DFT results

At the DFT (r2SCAN) level, a slab model of the (110) surface of Cl6Cs2FeLi (about 14 Å thick, with I for the outermost Cl) shows a net magnetic moment of 0.47 μB per atom.
At the DFT (r2SCAN) level, tetragonal CoP2U in P4/nmm shows a net magnetic moment of 0.59 μB per atom.
At the hybrid DFT (HSE06) level, a (010)-oriented surface of monoclinic Ag2Cu2O6Te in C2/m (13.2 Å film) (remark: not the ground state) shows a net magnetic moment of 0.18 μB per atom.
According to DFT (PBEsol), a slab model of the (100) surface of B2IrNi3 (about 11 Å thick ({111} on the underlying cubic axes), with Co for the outermost Ir) has a net magnetic moment of 0.09 μB per atom.
According to hybrid DFT (HSE06), a slab model of the (100) surface of AlY2Zn2 (about 10 Å thick (on the ordered crystal's own axes), with Gd for the outermost Y) has a net magnetic moment of 1.10 μB per atom.
At the mTASK level, an isolated sheet of monoclinic CrPS3Te in C2/m (2 layers) shows a net magnetic moment of 0.50 μB per atom.
According to hybrid DFT (HSE06), a (11-20)-oriented surface of hexagonal AsMnRh in P6_3mc (6.0 Å film) has a net magnetic moment of 1.42 μB per atom.
According to DFT (LDA), a (010) film of Ir2MnTe6 (about 8 Å thick (on the ordered crystal's own axes), with Rh for the outermost Ir) has a net magnetic moment of 0.26 μB per atom.
According to DFT (PBEsol), the (10-10) surface of CdCo2F6 in P-31m (9.0 Å film) has a net magnetic moment of 0.67 μB per atom.
According to HISS, the (100) surface of Mn2Ga5 in P4/mbm (4.3 Å film) has a net magnetic moment of 1.22 μB per atom.
At the LDA+U level, a (010)-oriented surface of monoclinic Li3Ni2O6Sb in C2/m (13.4 Å film) shows a net magnetic moment of 0.33 μB per atom.
According to HISS, Na3FeSiCO7 in P21/m (remark: not the ground state) has a net magnetic moment of 0.38 μB per atom.